Q: What does r²SCAN+rVV10 give for a 4-layer stack of InSe in AbbA CaaC AbbA BaaB stacking (site letters run upward through the stack, cations lowercase and anions uppercase) (remark: not checked against measurements)?
A: The contribution of layer 1 from the bottom to the conduction band minimum is 20 %, the contribution of layer 2 from the bottom to the conduction band minimum is 29 %, the contribution of layer 3 from the bottom to the conduction band minimum is 31 % and the contribution of layer 4 from the bottom to the conduction band minimum is 20 %.

Q: What does r²SCAN+rVV10 give for a 4-layer stack of H-MoTe2 in AbA BcB CaC BcB stacking (site letters run upward through the stack, cations lowercase and anions uppercase) (remark: not checked against measurements)?
A: The contribution of layer 1 from the bottom to the conduction band minimum is 28 %, the contribution of layer 2 from the bottom to the conduction band minimum is 40 %, the contribution of layer 3 from the bottom to the conduction band minimum is 22 % and the contribution of layer 4 from the bottom to the conduction band minimum is 10 %.

Task: estimate the HSE06 on r²SCAN+rVV10 geometries result for a 4-layer stack of BN in Ab Bc Cb Bc stacking (site letters run upward through the stack, cations lowercase and anions uppercase) (remark: not checked against measurements).
Answer: contribution of layer 1 from the bottom to the conduction band minimum 10 %, contribution of layer 2 from the bottom to the conduction band minimum 33 %, contribution of layer 3 from the bottom to the conduction band minimum 43 % and contribution of layer 4 from the bottom to the conduction band minimum 14 %